First-principles data

Task: estimate the rVV10 result for a Ti<sub>Zr</sub> center in ZrTe<sub>3</sub> (P2<sub>1</sub>/m) (on 1 of 8 sublattice sites).
Answer: substitution energy E<sub>sub</sub> 0.95 eV

Q: What does BEEF-vdW give for a Zn<sub>Ga</sub> center (site 1 of 4) in AlGa<sub>2</sub>AsSb<sub>2</sub> (Pm) (on 1 of 8 sublattice sites) (remark: doubtful: it includes the strain energy of another functional's geometry)?
A: The substitution energy E<sub>sub</sub> is 0.48 eV.

Task: estimate the HSE06 hybrid DFT result for a P<sub>O</sub> center (site 4 of 11) in Ta<sub>2</sub>Bi<sub>4</sub>O<sub>11</sub> (P-1) (on 1 of 22 sublattice sites).
Answer: substitution energy E<sub>sub</sub> 5.51 eV

Task: estimate the r2SCAN+rVV10 result for a Pd<sub>Cu</sub> center in Al<sub>3</sub>Cu<sub>2</sub>La (P6/mmm) (on 1 of 18 sublattice sites).
Answer: substitution energy E<sub>sub</sub> -1.31 eV

Q: What does r2SCAN meta-GGA give for Zn substituting for Cd in MgCdHg2Se4 (I-42m) (1 in 4)?
A: The substitution energy E<sub>sub</sub> is -0.08 eV.

Q: What does DFT-LDA give for Ti substituting for Np in NpH2 (Fm-3m) (1 in 8) (remark: not the ground state)?
A: The substitution energy E<sub>sub</sub> is -1.68 eV.

Task: estimate the DFT (PBEsol) result for a Zn<sub>As</sub> center in PdLaAs (P6<sub>3</sub>/mmc) (on 1 of 8 sublattice sites).
Answer: substitution energy E<sub>sub</sub> 2.31 eV

Task: estimate the DFT (PBEsol) result for a Cl<sub>O</sub> center (next to 2 Cu) in CuSr<sub>2</sub>O<sub>3</sub> (Immm) (on 1 of 15 sublattice sites).
Answer: substitution energy E<sub>sub</sub> 2.37 eV

Task: estimate the BEEF-vdW result for a Ni<sub>Si</sub> center in MnV<sub>5</sub>Si<sub>2</sub> (P-4m2) (on 1 of 8 sublattice sites) (remark: doubtful: it includes the strain energy of another functional's geometry).
Answer: substitution energy E<sub>sub</sub> 2.02 eV

Task: estimate the DFT (PBEsol) result for a Ta<sub>Ni</sub> center in In<sub>3</sub>Ni<sub>2</sub> (P-3m1) (on 1 of 12 sublattice sites) (remark: doubtful).
Answer: substitution energy E<sub>sub</sub> 2.28 eV

Q: What does vdW-DF2 give for an In<sub>Mg</sub> center (next to 4 Mg and 4 Zr) in RhZrMg<sub>2</sub> (F-43m) (on 1 of 16 sublattice sites) (remark: doubtful: it includes the strain energy of another functional's geometry)?
A: The substitution energy E<sub>sub</sub> is 0.12 eV.

Q: What does r2SCAN meta-GGA give for a Sn<sub>Bi</sub> center in BiCoAsO<sub>5</sub> (P-1) (on 1 of 4 sublattice sites)?
A: The substitution energy E<sub>sub</sub> is 0.25 eV.

Task: estimate the r2SCAN+D3(BJ) result for an As<sub>Se</sub> center (next to 1 Mo and 2 Nb) in Mo<sub>3</sub>NbS<sub>6</sub>Se<sub>2</sub> (Pm) (on 1 of 4 sublattice sites).
Answer: substitution energy E<sub>sub</sub> 1.77 eV

Task: estimate the DFT-LDA result for a Tl<sub>In</sub> center in InAg<sub>3</sub>Mg<sub>4</sub> (P4/mmm) (on 1 of 4 sublattice sites) (remark: doubtful: it includes the strain energy of another functional's geometry).
Answer: substitution energy E<sub>sub</sub> 0.10 eV

Q: What does r2SCAN+SOC give for Si substituting for Al in In3AlAsSb3 (Amm2) (1 in 4) (remark: doubtful: it includes the strain energy of another functional's geometry)?
A: The substitution energy E<sub>sub</sub> is 1.62 eV.

Q: What does vdW-DF2 give for an Y<sub>Sc</sub> center in HfSc<sub>2</sub>N<sub>2</sub> (R-3m) (on 1 of 14 sublattice sites) (remark: doubtful: it includes the strain energy of another functional's geometry)?
A: The substitution energy E<sub>sub</sub> is 0.50 eV.

Q: What does r2SCAN meta-GGA give for Cu substituting for Ir (4-fold site) in Mg2TiIr5B2 (P4/mbm) (1 in 20) (remark: doubtful)?
A: The substitution energy E<sub>sub</sub> is 1.27 eV.

Task: estimate the MACE-MPA-0+D3(BJ) (machine-learned potential) result for a Pb<sub>Na</sub> center in Ta<sub>2</sub>NaKO<sub>6</sub> (Fm-3m) (on 1 of 4 sublattice sites).
Answer: substitution energy E<sub>sub</sub> 1.73 eV

Task: estimate the DFT (PBEsol) result for an Ir<sub>In</sub> center in D022 InPd<sub>3</sub> (on 1 of 8 sublattice sites).
Answer: substitution energy E<sub>sub</sub> 2.66 eV

Task: estimate the r2SCAN meta-GGA result for P substituting for Te (4-fold site) in Sc3Te4 (P-1) (1 in 20).
Answer: substitution energy E<sub>sub</sub> 0.30 eV

Task: estimate the SevenNet-0 (machine-learned potential) result for Pd substituting for Zn in chalcopyrite ZnGeP2 (I-42d) (1 in 8).
Answer: substitution energy E<sub>sub</sub> 0.02 eV

Q: What does HSE06 hybrid DFT give for vanadium substituting for zinc in Zn<sub>2</sub>Hg<sub>2</sub>SeTe<sub>3</sub> (P-4m2) (on 1 of 8 sublattice sites) (remark: doubtful: it includes the strain energy of another functional's geometry)?
A: The substitution energy E<sub>sub</sub> is -0.23 eV.

Q: What does DFT (PBEsol) give for a S<sub>As</sub> center (site 3 of 3) in AlIn<sub>6</sub>PAs<sub>6</sub> (Imm2) (on 1 of 12 sublattice sites)?
A: The substitution energy E<sub>sub</sub> is -0.25 eV.

Task: estimate the HSE06 hybrid DFT result for an As-on-Te substitution (site 1 of 2) in Zn3SSeTe (Pm) (1/4 substitution) (remark: doubtful: it includes the strain energy of another functional's geometry).
Answer: substitution energy E<sub>sub</sub> 1.32 eV

Q: What does r2SCAN meta-GGA give for a Ge<sub>Sn</sub> center (5-fold site) in Sn<sub>3</sub>InAg<sub>4</sub>Ba<sub>2</sub> (C222) (on 1 of 9 sublattice sites)?
A: The substitution energy E<sub>sub</sub> is 0.23 eV.

Q: What does rVV10 give for a Pt<sub>Pd</sub> center in ZnPdSrGe<sub>2</sub> (I-4m2) (on 1 of 5 sublattice sites) (remark: doubtful: it includes the strain energy of another functional's geometry)?
A: The substitution energy E<sub>sub</sub> is -0.10 eV.

Q: What does DFT (PBEsol) give for Ga substituting for Si in Fe2Al3Si (Fd-3m) (1 in 4)?
A: The substitution energy E<sub>sub</sub> is 1.06 eV.

Q: What does r2SCAN+D3(BJ)-ATM give for a Zr<sub>Ca</sub> center in PtCa<sub>2</sub>SrBa (P2/m) (on 1 of 12 sublattice sites)?
A: The substitution energy E<sub>sub</sub> is 1.28 eV.

Task: estimate the r2SCAN meta-GGA result for a Ni<sub>Si</sub> center in MgSiO<sub>3</sub> post-perovskite (Cmcm) (on 1 of 6 sublattice sites) (remark: doubtful: two programs disagree under PBEsol).
Answer: substitution energy E<sub>sub</sub> 5.86 eV

Q: What does DFT (PBEsol) give for vanadium substituting for indium (6-fold site) in In<sub>3</sub>Pd<sub>2</sub> (P-3m1) (on 1 of 18 sublattice sites) (remark: doubtful)?
A: The substitution energy E<sub>sub</sub> is 1.73 eV.

Q: What does DFT (PBEsol) give for Sb substituting for S (site 4 of 4) in Hg2ZnS2Se (Cm) (1 in 12)?
A: The substitution energy E<sub>sub</sub> is 2.01 eV.

Task: estimate the MS0 result for a Ni<sub>Pt</sub> center (site 3 of 3) in AuPt<sub>5</sub> (P4/mmm) (on 1 of 20 sublattice sites) (remark: doubtful: it includes the strain energy of another functional's geometry).
Answer: substitution energy E<sub>sub</sub> -0.60 eV